(0001) plane of low quartz (α-SiO₂) with a silanol number of 9.7 OH/nm² (all geminal), ordered monolayer of the aminosilane C22H49NSi (O-H* + R-SiMe2(NMe2) → O-SiMe2R* + HNMe2, R = octadecyl), coverage 3.25 molecules nm⁻², 2 per surface cell
functional: BEEF-vdW on rev-vdW-DF2 geometries
remark: this kind of calculation missed its lab check; such changes were mostly too negative
work function shift relative to the uncoated surface, from the vacuum potential step in the absence of band bending: -1.38 eV

amorphous Ga-Zn mixed oxide with a molar Ga-to-Zn ratio of 2:1, Ga atom (with a share of the trapped electrons; neighbours O at 1.89, 1.90 and 1.97 Å; nearest metal Ga at 2.43 Å; 1.75 Å from the defect) at an O vacancy holding one H (charge -1; as H on metal; the missing O was bonded to 3 Ga; nearest metals Ga at 1.2 Å, Ga at 1.8 Å, Ga at 2.8 Å, Ga at 2.9 Å and Zn at 3.5 Å)
functional: LAK on r2SCAN geometries
remark: such values missed their lab check; a learned potential made the glass; metals trap two of the electrons
⁷¹Ga C_Q: -27.2 MHz
quadrupole asymmetry parameter η: 0.70

the aqueous oxidation of the Si-H bond of SiH3-H by ClO⁻, 3 further explicit waters, etchant at 1 mol/L, multistep oxidation
functional: ωB97M-V/SMD//B3LYP-D4
remark: this method missed its lab check; no saddle was found, so a constrained structure stands in for it
electronic energy of the first transition state (Si-O bond formation) relative to the separated reactants: 6.4 kJ mol⁻¹

the reaction HCOOH* → CHOH* + O* on Ru(0001) precovered with 1.3 hfac per nm², 1.59 nm² cell, hfac: hexafluoroacetylacetonate
functional: rev-vdW-DF2
remark: not checked against measurements; an adsorbed state may be short-lived
ΔrE for separately adsorbed species: -0.56 eV

the transition state in the aqueous cleavage of the Ti-O bond of Ti(OH)3-OTi(OH)3 (a cluster model of TiO2) by water, 4 further explicit waters, in pure water, hydrolysis; at this point: Ti-O breaks
functional: B3LYP-D4/C-PCM
titanium–oxygen separation along the bond to the leaving group: 2.873 Å
unsigned wavenumber of the imaginary mode: 60 cm⁻¹

hydroxylated monoclinic HfO₂(1̄11) surface (2.3 terminal OH/nm², 2.3 bridging OH/nm²), C atom (in C2H6Al; bonded to 3 H and Al) of the adsorbed product of the step O-H* + AlMe3 → O-AlMe2* + CH4, surface coverage 0.76 nm⁻²
functional: HSE06 ΔSCF on r2SCAN+rVV10 geometries
remark: not checked against measurements; the product may have lower forms
C 1s binding energy shift relative to C bonded to 3 H and Al in gas-phase trimethylaluminum: -1.07 eV

bare rutile GeO₂(110), ordered monolayer of the thiol C6H6S (R-SH → RS* + H*, R = phenyl, H* on a surface anion)
functional: optB88-vdW on rev-vdW-DF2 geometries
remark: not checked against measurements; sensitive to the slab's thickness; a small difference, which magnifies errors; at one density or more, not every molecule is bonded to the surface; at one density or more, protons moved, so the layer isn't quite the equation's product
energy change per molecule added on taking the packing density from 3.74 to 4.20 per nm² (negative if energy is released): -1.6 eV

amorphous In-Ga-Zn oxide (In:Ga:Zn = 2:1:1), O atom (bonded to 1 In, 1 Ga and 1 Zn; to 2 In, 1 Ga and 1 Zn without the defect; 2.52 Å from the defect) at an O vacancy with one H 2.9 Å away (charge -1; as H on metal; the missing O was bonded to 2 In, 1 Ga and 1 Zn; the metals nearest to the vacant site are Ga at 1.6 Å, In at 1.9 Å, Zn at 2.3 Å, In at 2.3 Å and Zn at 3.0 Å)
functional: HSE06 on r2SCAN geometries
remark: such values missed their lab check; a learned potential made the glass; it may ionize in a larger cell; metals trap two of the electrons, and in HSE06 such forms are almost never as stable as charge +1
¹⁷O C_Q: 5.93 MHz